Computed values

Calculations on a neutral missing Pd atom (4-fold site) in tetragonal magnesium lanthanum palladium arsenide (MgLa2Pd3As4) [#115] (supercell size: 40 atoms) with r2SCAN-L yield a D(E) averaged from about 0.4 eV below to about 0.4 eV above E_F of 0.350 states/eV per atom.
In experiments on NpP (NaCl type, Fm-3m), the ordered moment is 1.8 μB (for Np, smaller of two moments in 3+3- structure). Calculations on NpP [Pm-3m] with AM05 yield a D(E) averaged from about 0.4 eV below to about 0.4 eV above E_F of 2.355 states/eV per atom, a spin polarization around the Fermi energy of 84.18 % and a largest local spin magnetic moment μ_spin of 3.614 μB.
With DFT-HSE06, we obtain for Zr at the Hf position in monoclinic intermetallic Hf2Ni3Cu4 [#12] (site fraction 1/8) a D(E) averaged from about 0.4 eV below to about 0.4 eV above E_F of 0.337 states/eV per atom.
With BLYP, we obtain for orthorhombic intermetallic Ti2WCo [#65] a D(E) averaged from about 0.4 eV below to about 0.4 eV above E_F of 0.933 states/eV per atom and a largest local spin magnetic moment μ_spin of 0.042 μB.
Calculations on tetragonal intermetallic Ta4FeZn [#124] with HSE12 yield a D(E) averaged from about 0.4 eV below to about 0.4 eV above E_F of 0.635 states/eV per atom.
Calculations on Mn2FePdCoNi [I4mm] with r2SCAN+rVV10 yield a D(E) averaged from about 0.4 eV below to about 0.4 eV above E_F of 0.549 states/eV per atom, a spin polarization around the Fermi energy of -48.11 % and a largest local spin magnetic moment μ_spin of 3.892 μB.
Calculations on a neutral missing In atom (next to 6 As) in trigonal As2In3P [#164] (supercell size: 24 atoms) with DFT-r2SCAN yield a D(E) averaged from about 0.4 eV below to about 0.4 eV above E_F of 0.509 states/eV per atom.
Calculations on cubic intermetallic Ir3Sn7 [#229] with TM yield a D(E) averaged from about 0.4 eV below to about 0.4 eV above E_F of 0.282 states/eV per atom.
Calculations on triclinic indium sulfide (In3S4) [#2] with optB88-vdW yield a D(E) averaged from about 0.4 eV below to about 0.4 eV above E_F of 0.201 states/eV per atom.
With DFT-PBEsol, we obtain for Zn at the Ga position (next to 5 Ga) in tetragonal intermetallic BaCoGa6 [#123] (with 16.7% zinc) a D(E) averaged from about 0.4 eV below to about 0.4 eV above E_F of 0.562 states/eV per atom.
Calculations on Co at the Ni position (site 3 of 3) in hexagonal intermetallic CrNi7 [#187] (site fraction 1/21) with DFT-r2SCAN yield a D(E) averaged from about 0.4 eV below to about 0.4 eV above E_F of 1.267 states/eV per atom, a spin polarization around the Fermi energy of -29.60 %, a total spin magnetic moment of the cell of 22.12 μB and a largest local spin magnetic moment μ_spin of 2.647 μB.
Calculations on N at the C position (site 3 of 4) in rhombohedral tantalum vanadium carbide (Ta5V2C7) [#166] (with 4.76% nitrogen) with DFT-PBEsol yield a D(E) averaged from about 0.4 eV below to about 0.4 eV above E_F of 0.391 states/eV per atom.